Calculations on layered hexagonal AlN co-doped with 4.17 cat% In and 4.17 cat% La, held flat (fully relaxed, single Al44In2La2N48 SQS) with HSE06 on r2SCAN+rVV10 geometries (remark: this method missed its lab check) yield a computed Eg (counting any defect levels) of 3.73 eV.
With HSE06 on r2SCAN+rVV10 geometries, we obtain for wurtzite AlN with B on 12.5% of the cation sites and La on 12.5% of the cation sites (stress-free, one quasi-random Al36B6La6N48 cell, lowest unconstrained path found for polarization reversal in 48 formula units) a computed Eg (at the transition state) of 3.44 eV.
With HSE06 on r2SCAN+rVV10 geometries, we obtain for non-centrosymmetric orthorhombic HfO2 (Pca2_1) with a cation-site La fraction of 12.5%, a compensating O-site vacancy fraction of 3.12% and dopant clustering on adjacent sites (unstressed, Hf28La4O62 simulation cell, polarization switching of 32 f.u. along the lowest unconstrained path identified) (remark: the polar phase is strongly distorted) a computed Eg (at the transition state) of 5.71 eV.
With HSE06 on r2SCAN+rVV10 geometries, we obtain for cadmium-doped wurtzite ZnO (8.33% of cation sites) ((0001) film, +3% biaxial strain, one Zn44Cd4O48 SQS, lowest-barrier unconstrained switching path found, 48 f.u.) a computed Eg (at the transition state) of 2.39 eV.
With DD-PBE0 on r2SCAN+rVV10 geometries, we obtain for rutile TiO2 with 1 Zn substituting for Ti and 1 Zn interstitial per 8 formula units (lowest in energy of the arrangements tried, cell shape and volume relaxed, space group P1) (remark: not checked against measurements; functionals give different forms of the rutile cell) a computed Eg of 3.40 eV.
Calculations on layered hexagonal AlN co-doped with 16.7 cat% Zn and 16.7 cat% Zr, held flat (pinned to the wurtzite polymorph's (0001) surface mesh, biaxial in-plane strain of +1%, cation disorder from a single Al32Zn8Zr8N48 SQS) with DFT (r2SCAN) (remark: the same calculation in HSE06 missed its lab check) yield a computed Eg (counting any defect levels) of 1.02 eV.
With HSE06 on r2SCAN+rVV10 geometries, we obtain for wurtzite AlN with Mg on 6.25% of the cation sites and Mo on 2.08% of the cation sites (stress-free, one quasi-random Al44Mg3MoN48 cell, lowest unconstrained path found for polarization reversal in 48 formula units) a computed Eg (at the transition state) of 2.33 eV.
Calculations on a NaCl-type MgO–BeO superlattice with (111) orientation (4 cation layers alternating with 2, no applied stress, P21/m space group) with HSE06 on r2SCAN+rVV10 geometries (remark: not checked against measurements) yield a computed Eg of 6.92 eV.
With HSE06 on r2SCAN+rVV10 geometries, we obtain for Pca2₁ Hf0.75Zr0.25O2 with 6.25% La on cation sites, compensated by vacancies on 1.56% of O sites (σ = 0, Hf23Zr7La2O63 SQS (one configuration), homogeneous P reversal through Pbcm, O anions traversing the metal planes) a computed Eg (at the transition state) of 5.02 eV.
With HSE06 on r2SCAN+rVV10 geometries, we obtain for Ti-substituted Pca2₁ HfO2, 6.25% of cation sites ((001) film, +2% biaxial strain, Hf30Ti2O64 SQS cell, homogeneous polarization switching via Pbcm with O crossing the cation planes) a computed Eg (at the transition state) of 4.44 eV.
Calculations on 2L WGe2N4 (parallel, AbBcBbA BcCaCcB) (sites labeled bottom to top, uppercase for anions and lowercase for cations) with HSE06 on r2SCAN+rVV10 geometries (remark: not checked against measurements) yield a computed Eg of 1.58 eV.
Calculations on polar orthorhombic (space group No. 29) HfO2 co-substituted with Al (12.5% of cation sites) and Si (6.25% of cation sites) plus compensating O-site vacancies (3.12% of O sites) (zero external stress, one special quasi-random Hf26Al4Si2O62 cell, domain-wall-free switching with interchange of the spacer and polar layers) with HSE06 on r2SCAN+rVV10 geometries (remark: includes an atom's hop to another site) yield a computed Eg (at the transition state) of 4.82 eV.
Calculations on Pca2₁ HfO2 with 12.5% Gd on cation sites, compensated by vacancies on 3.12% of O sites (film constrained in plane to the (001) net of the polar phase, biaxially strained by +2%, own lowest-energy orientation, alloy modeled by one Hf28Gd4O62 SQS) with DFT (PBEsol) (remark: not checked against measurements; 4f levels left out) yield a computed Eg (counting any defect levels) of 3.82 eV.
Calculations on wurtzite AlN co-doped with Mg (16.7% of cation sites) and Si (16.7% of cation sites) ((0001) film, 0% biaxial strain, one Al32Mg8Si8N48 SQS, lowest-barrier unconstrained switching path found, 48 f.u.) with HSE06 on r2SCAN+rVV10 geometries yield a computed Eg (at the transition state) of 4.08 eV.
Calculations on ZrO2:(Ge,Sn) in the polar Pca2₁ phase, on 6.25% and 6.25% of cation sites respectively (stress-free, one Zr28Ge2Sn2O64 SQS, most favourable unconstrained ferroelectric reversal path identified in a cell of 32 f.u.) with HSE06 on r2SCAN+rVV10 geometries yield a computed Eg (at the transition state) of 5.52 eV.
With r2SCAN+rVV10, we obtain for antipolar orthorhombic (Pbca) HfO2 with Sc on 6.25% of the cation sites and compensating vacancies on 1.56% of the O sites (clamped to the polar phase's (111) plane at -1% biaxial strain, in its own lowest orientation, one quasi-random Hf30Sc2O63 cell) (remark: not checked against measurements) a computed Eg (counting any defect levels) of 3.98 eV.
With HSE06 on r2SCAN+rVV10 geometries, we obtain for Sn-substituted Pca2₁ ZrO2, 6.25% of cation sites ((001) film, -2% biaxial strain, Zr30Sn2O64 SQS cell, homogeneous polarization switching via Pbcm with O crossing the cation planes) a computed Eg (at the transition state) of 5.46 eV.
With HSE06 on r2SCAN+rVV10 geometries, we obtain for wurtzite GaN with Zn on 16.7% of the cation sites and Zr on 16.7% of the cation sites ((0001) film at -2% biaxial strain, one quasi-random Ga32Zn8Zr8N48 cell, uniform polarization reversal through the layered hexagonal structure) a computed Eg (at the transition state) of 2.60 eV.
Calculations on Mg/Ta co-doped orthorhombic Pbcn Hf0.5Zr0.5O2 with 6.25% Mg and 12.5% Ta on the cation sites (fully relaxed, single Hf13Zr13Ta4Mg2O64 SQS) with HSE06 on r2SCAN+rVV10 geometries (remark: not checked against measurements) yield a computed Eg (counting any defect levels) of 5.35 eV.
Calculations on cadmium-doped wurtzite ZnO (25% of cation sites) ((0001) film, 0% epitaxial strain, one Zn36Cd12O48 SQS supercell) with DFT (LDA) (remark: the same calculation in HSE06 missed its lab check) yield a computed Eg (counting any defect levels) of 0.36 eV.
With DFT (LDA), we obtain for zinc blende AlN co-doped with 25% Mg and 8.33% W on the cation sites (fully relaxed, single Al32Mg12W4N48 SQS) (remark: the same calculation in HSE06 missed its lab check) a computed Eg (counting any defect levels) of 1.19 eV.
With HSE06 on r2SCAN+rVV10 geometries, we obtain for an α-In2Se3-type monolayer of GaInSe3 (Se-Ga-Se-In-Se from the bottom) (the polar form is the one with its fourfold metal below, in the reversed form with its fourfold metal above, on the polar form's lattice) (remark: not checked against measurements) a computed Eg of 1.84 eV.
With DFT (LDA), we obtain for h-BN-like bulk AlN (layers kept flat) with 8.33% cation-site Si and 8.33% anion-site C substitution (fully relaxed, single Al44Si4C4N44 SQS) (remark: the same calculation in HSE06 missed its lab check) a computed Eg (counting any defect levels) of 3.10 eV.
Calculations on polar orthorhombic (Pca21) Hf0.5Zr0.5O2 with Be on 3.12% of the cation sites and compensating vacancies on 1.56% of the O sites (clamped to the polar phase's (111) plane at +2% biaxial strain, in its own lowest orientation, one quasi-random Zr16Hf15BeO63 cell) with r2SCAN+rVV10 (remark: not checked against measurements) yield a computed Eg (counting any defect levels) of 4.28 eV.